Calculated properties

With r2SCAN meta-GGA, we obtain for the (1 1 1) face of B4PtRh4Sr2 (Fmmm) (Rh termination above Sr) a work function of 3.38 eV.
Calculations on the Ga-Y pair (Ga_{Hf}–Y_{Hf}) in ordered Hf0.5Zr0.5O2 (Pc) (an ordered alloy) with PBE0 (remark: the host may rearrange around Ga_Hf–Y_Hf(+2); the host may rearrange around Ga_Hf(+1); the host may rearrange around Y_Hf(+1)) yield a binding energy (positive if they attract) (Ga_Hf(+1) + Y_Hf(+1) → Ga_Hf–Y_Hf(+2)) of 0.96 eV.
Calculations on the (2 1 0) face of FeB-type manganese monoboride (B termination above Mn) with r2SCAN meta-GGA yield a surface energy of 2.48 J/m².
Calculations on the (10-11) face of BiCa3O6 (R-3) (half a layer of Bi termination above CaO2) with r2SCAN meta-GGA yield a tensile surface stress averaged over directions of 0.1 N/m.
Calculations on the (0 1 0) face of GaLa3O6 (Cmc2_1) (2 O termination above O, from the bulk band edges) with r2SCAN meta-GGA yield an electron affinity of 1.24 eV.
Calculations on the (10-11) face of Ni3Sn-type MoRh3 (2 Rh termination above MoRh) with r2SCAN meta-GGA yield a tensile surface stress averaged over directions of 3.8 N/m.
Calculations on the (1 1 -1) face of BiLuO3 (C2/c) (O termination above BiO2, from the bulk band edges) with HSE06 hybrid DFT yield an ionization potential of 7.25 eV.
With r2SCAN meta-GGA, we obtain for the (10-10) face of As3Sc4Te (P6_3/mmc) (Sc2As2Te termination above Sc4As2) a surface energy of 1.56 J/m².
With DD-RSH-CAM, we obtain for a Cl atom occupying an O lattice site (Cl_{O}) in Ba4Ga2O7 (P2_1/c) (site 4e at 0.01 0.66 0.18) a transition level above valence band (+1/-1) of 5.24 eV and a transition level below conduction band (+1/-1) of 1.33 eV.
Calculations on the (21-30) face of AsBBaO5 (P3_121) (O (out of BaAsO) termination above O, BaAs (out of Ba2BAs2O), O, O (out of BO2), O (out of BaAsO), O, BaBAs (out of Ba2BAs2O), BO (out of BO2), 2 O, O, O, O, O, BO (out of BO2) and BaAsO, from the bulk band edges) with r2SCAN meta-GGA yield an electron affinity of 2.59 eV.
With r2SCAN+rVV10 with HSE06 band edges, we obtain for a Cd-on-Mg antisite defect (Cd_{Mg}) in Cd3Mg2S4Te (I-4m2) (in the growth that favours it most) a formation energy with Fermi level at valence band top (charge 0) of -0.09 eV.
Calculations on the (0 0 1) face of Ni4SbSn3 (Pmm2) (Sn termination above 2 Ni and Sn) with r2SCAN meta-GGA yield a work function of 4.39 eV.
With r2SCAN meta-GGA, we obtain for the (010) surface of Ti4NiC2 (Cmcm) (ending in half a plane of Ti over Ti) an outer atoms move out from slab middle (Ti) of -0.26 Å.
With HSE06 hybrid DFT, we obtain for the (0 1 1) face of I10La6Os (P-1) (I termination above I (out of LaI), I, La (out of LaI), La and La, from the bulk band edges) an electron affinity of 3.59 eV.
With HSE06 hybrid DFT, we obtain for the random-alloy phase of (SbxBi1−x)2Se3 (x = 0.125) (Pnma) a calculated band gap of 1.50 eV.
Calculations on the (0 1 1) face of Al8Ir2V (Immm) (half a layer of V termination above Al) with r2SCAN meta-GGA yield a tensile surface stress averaged over directions of 0.6 N/m.
Calculations on the dilute limit of As doping in CoNi3Si8 (Pm-3m) with r2SCAN meta-GGA (remark: it replaces Si; with a chemical potential of -0.21 eV for the replaced atom) yield a heat of solution from its element of 1.02 eV.
Calculations on the (01-12) face of LaNi3 (R-3m) (3 Ni termination above La) with r2SCAN meta-GGA yield a tensile surface stress averaged over directions of 2.0 N/m.
With r2SCAN meta-GGA, we obtain for the (0 0 1) face of Ag2Sr5Zn (I4/mcm) (half a layer of Zn termination above 2 Sr) a tensile surface stress averaged over directions of -0.2 N/m.
With r2SCAN meta-GGA, we obtain for the (111) surface of CeOs2B2 (Fddd) (ending in Ce over B) a tensile surface stress averaged over directions of 1.8 N/m.
With r2SCAN+rVV10 with HSE06 band edges, we obtain for Mg on Al's site in YMgAlSe4 (Imma) (in the growth that favours it most) a formation energy with Fermi level in mid gap of 0.38 eV.
With HSE06 hybrid DFT, we obtain for an Al vacancy (V_{Al}) in 2H-aluminum nitride (remark: v_Al can rearrange into a lower defect) a transition level above valence band (+1/0) of 1.01 eV, a transition level below conduction band (+1/0) of 4.59 eV, a transition level above valence band (0/-1) of 2.03 eV, a transition level below conduction band (0/-1) of 3.57 eV, a transition level above valence band (-1/-2) of 2.40 eV and a transition level below conduction band (-1/-2) of 3.20 eV.
Calculations on a C atom occupying an As lattice site (C_{As}) in AlAsSZn (R3m) (in the growth that favours it most) with r2SCAN with HSE06 band edges yield a formation energy with Fermi level in mid gap of 1.09 eV.
With r2SCAN meta-GGA, we obtain for the (1 1 -1) face of AgF5Si (C2/c) (Ag termination above F, from the bulk band edges) an ionization potential of 6.70 eV.
Calculations on Zr on Dy's site in Dy2ZnS4 (Pnma) (site 4a at 0 0 0) with r2SCAN with HSE06 band edges yield a zero phonon line (hole capture at charge 0) of 2.40 eV, a relaxation energy (hole capture at charge 0) of 0.40 eV, a mean phonon energy (hole capture at charge 0) of 36 meV, a lower bound on the Huang Rhys factor (hole capture at charge 0) of 11.2, a classical barrier to nonradiative capture (hole capture at charge 0) of 2.46 eV and an emission peak if radiative (hole capture at charge 0) of 2.00 eV.
Calculations on the (0 0 1) face of BaGe2Mg2 (I4/mmm) (half a layer of Ba termination above Ge) with r2SCAN meta-GGA yield a surface energy of 0.72 J/m².
Calculations on an O vacancy (V_{O}) in rhombohedral perovskite lanthanum gallate (in the growth that favours it most) with r2SCAN with HSE06 band edges yield a formation energy with Fermi level in mid gap of 0.64 eV.
With r2SCAN with HSE06 band edges, we obtain for a Mo atom occupying a Si lattice site (Mo_{Si}) in sinoite (disilicon dinitride oxide) (remark: further charges may be stable) a transition level above valence band (+2/+1) of 1.15 eV, a transition level below conduction band (+2/+1) of 5.46 eV, a transition level above valence band (+1/0) of 2.53 eV, a transition level below conduction band (+1/0) of 4.08 eV, a transition level above valence band (0/-2) of 5.17 eV and a transition level below conduction band (0/-2) of 1.43 eV.
With PBE0, we obtain for the W-Zr pair (W_{In}–Zr_{In}) in bixbyite indium sesquioxide a transition level above valence band (+4/+3) of 2.48 eV.
With r2SCAN+rVV10, we obtain for the (0 1 1) face of CuGd2RbSe4 (Cmcm) (Se termination above Rb and Gd and, on the other side, Cu termination above Se and Se) a mean surface energy of 0.65 J/m², a filled surface states above valence top of 0.24 eV and a mean tensile surface stress averaged over directions of 0.3 N/m.
Calculations on the (1 0 0) face of Al2Gd (Fd-3m) (Gd termination above 2 Al) with r2SCAN meta-GGA yield a work function of 2.64 eV.
Calculations on the (2 0 1) face of orthorhombic bismuth trisulfide (S termination above 2 Bi) with r2SCAN+rVV10 yield an outer atoms move out from slab middle (S) of -0.09 Å.